Simulation summary

According to ωB97X-D3(BJ), the gas-phase formation of MoCl2F3 and HCl from MoCl3F2 and HF by protonolysis has a Mo-F distance (new bond in the first product) of 1.87 Å, a Mo-F Mayer bond order (new bond in the first product) of 0.88, a Hirshfeld charge on the Mo in the first product of 0.91 e, a H-Cl distance (new bond in the second product) of 1.28 Å and a H-Cl Mayer bond order (new bond in the second product) of 0.99.